Relaxed structures from a DFT study of these cases:
- a 2-atom W cluster on bare hexagonal La2O3(0001)
- a single W adatom on bare hexagonal La2O3(0001)
- a 3-atom W cluster on bare hexagonal La2O3(0001)
- a 4-atom W cluster on bare hexagonal La2O3(0001)
- a 5-atom W cluster on bare hexagonal La2O3(0001)
- a 6-atom W cluster on bare hexagonal La2O3(0001)

They can include metastable forms and reference structures, such as a clean host or a free molecule. Learned potentials proposed many of the starting structures, and made any amorphous part.

A slab (La36O54W6, net moment 2 μB), relaxed in PBEsol with the first 45 atoms held:
96
Lattice="11.7859 0 0 -5.893 10.2069 0 0 0 28.8" pbc="T T F"
O 1.963 1.133 2
O 5.892 1.133 2
O 9.821 1.133 2
O -0.001 4.536 2
O 3.928 4.536 2
O 7.856 4.536 2
O -1.965 7.938 2
O 1.963 7.938 2
O 5.892 7.938 2
La -0.001 2.267 2.603
La 3.928 2.267 2.603
La 7.856 2.267 2.603
La -1.965 5.67 2.603
La 1.963 5.67 2.603
La 5.892 5.67 2.603
La -3.93 9.072 2.603
La -0.001 9.072 2.603
La 3.928 9.072 2.603
O 3.928 -0.001 4.106
O 7.856 -0.001 4.106
O 11.785 -0.001 4.106
O 1.963 3.401 4.106
O 5.892 3.401 4.106
O 9.821 3.401 4.106
O -0.001 6.804 4.106
O 3.928 6.804 4.106
O 7.856 6.804 4.106
La 1.963 1.133 5.585
La 5.892 1.133 5.585
La 9.821 1.133 5.585
La -0.001 4.536 5.585
La 3.928 4.536 5.585
La 7.856 4.536 5.585
La -1.965 7.938 5.585
La 1.963 7.938 5.585
La 5.892 7.938 5.585
O -0.001 2.267 6.241
O 3.928 2.267 6.241
O 7.856 2.267 6.241
O -1.965 5.67 6.241
O 1.963 5.67 6.241
O 5.892 5.67 6.241
O -3.93 9.072 6.241
O -0.001 9.072 6.241
O 3.928 9.072 6.241
O 1.965 1.116 8.019
O 5.89 1.133 7.997
O 9.82 1.134 7.998
O -0.017 4.544 8.018
O 3.943 4.545 8.018
O 7.856 4.548 7.976
O -1.975 7.932 7.977
O 1.964 7.938 7.997
O 5.902 7.932 7.977
La 7.854 2.283 8.639
La -1.978 5.677 8.64
La 5.905 5.676 8.64
La -3.93 9.058 8.639
La -0.014 9.063 8.639
La 3.942 9.066 8.639
La 0.009 2.273 8.666
La 3.919 2.274 8.666
La 1.963 5.659 8.665
O 1.963 3.404 9.957
O 5.99 3.404 10.122
O 9.718 3.4 10.127
O 7.856 6.804 10.098
O -0.051 6.886 10.124
O 3.975 6.89 10.125
O -1.913 10.118 10.127
O 5.847 10.123 10.122
O 7.852 0.002 10.25
La 1.959 1.097 11.562
La 5.856 1.138 11.591
La 9.844 1.165 11.586
La -0.029 4.558 11.562
La 3.959 4.55 11.562
La 7.857 4.585 11.577
La -2.009 7.915 11.577
La 1.976 7.902 11.586
La 5.935 7.911 11.573
O 0.03 2.29 11.992
O 3.892 2.283 11.993
O 1.967 5.631 11.995
O -1.964 5.67 12.141
O 5.891 5.668 12.141
O -3.931 9.073 12.141
O 7.885 2.437 12.483
O -0.162 9.012 12.479
O 4.06 8.963 12.468
W 7.803 1.409 14.197
W 0.772 9.446 14.194
W 3.221 9.545 14.187
W 6.529 0.319 16.446
W 8.825 0.979 16.441
W 2.356 8.865 16.432

A slab (La36O54W6, net moment 2 μB), relaxed in rev-vdW-DF2 with the first 45 atoms held:
96
Lattice="11.7859 0 0 -5.893 10.2069 0 0 0 28.8" pbc="T T F"
O 1.963 1.133 2
O 5.892 1.133 2
O 9.821 1.133 2
O -0.001 4.536 2
O 3.928 4.536 2
O 7.856 4.536 2
O -1.965 7.938 2
O 1.963 7.938 2
O 5.892 7.938 2
La -0.001 2.267 2.603
La 3.928 2.267 2.603
La 7.856 2.267 2.603
La -1.965 5.67 2.603
La 1.963 5.67 2.603
La 5.892 5.67 2.603
La -3.93 9.072 2.603
La -0.001 9.072 2.603
La 3.928 9.072 2.603
O 3.928 -0.001 4.106
O 7.856 -0.001 4.106
O 11.785 -0.001 4.106
O 1.963 3.401 4.106
O 5.892 3.401 4.106
O 9.821 3.401 4.106
O -0.001 6.804 4.106
O 3.928 6.804 4.106
O 7.856 6.804 4.106
La 1.963 1.133 5.585
La 5.892 1.133 5.585
La 9.821 1.133 5.585
La -0.001 4.536 5.585
La 3.928 4.536 5.585
La 7.856 4.536 5.585
La -1.965 7.938 5.585
La 1.963 7.938 5.585
La 5.892 7.938 5.585
O -0.001 2.267 6.241
O 3.928 2.267 6.241
O 7.856 2.267 6.241
O -1.965 5.67 6.241
O 1.963 5.67 6.241
O 5.892 5.67 6.241
O -3.93 9.072 6.241
O -0.001 9.072 6.241
O 3.928 9.072 6.241
O 1.964 1.12 8.049
O 5.892 1.132 8.037
O 9.82 1.133 8.037
O -0.013 4.542 8.048
O 3.94 4.543 8.048
O 7.856 4.546 8.011
O -1.973 7.933 8.012
O 1.964 7.939 8.037
O 5.9 7.933 8.012
La 0.009 2.273 8.711
La 3.919 2.274 8.711
La 7.855 2.284 8.686
La -1.975 5.675 8.684
La 1.963 5.659 8.711
La 5.901 5.675 8.684
La -3.93 9.061 8.684
La -0.014 9.063 8.686
La 3.942 9.065 8.686
O 1.963 3.405 10.055
O 5.979 3.41 10.201
O 9.73 3.406 10.204
O 7.856 6.804 10.179
O -0.05 6.874 10.202
O 3.976 6.878 10.205
O -1.925 10.124 10.205
O 5.857 10.126 10.203
O 7.856 -0.001 10.333
La 1.959 1.099 11.691
La 5.859 1.138 11.699
La 9.842 1.159 11.699
La 3.957 4.549 11.692
La -0.026 4.556 11.691
La 7.858 4.587 11.69
La -2.01 7.913 11.69
La 1.976 7.906 11.699
La 5.936 7.911 11.69
O 0.025 2.286 12.155
O 3.898 2.28 12.155
O 1.967 5.638 12.16
O -1.966 5.67 12.297
O 5.893 5.669 12.297
O -3.93 9.071 12.298
O 7.883 2.432 12.593
O -0.157 9.013 12.593
O 4.058 8.967 12.594
W 7.802 1.418 14.338
W 0.762 9.45 14.339
W 3.219 9.544 14.338
W 6.509 0.326 16.604
W 8.817 1.004 16.602
W 2.356 8.874 16.603
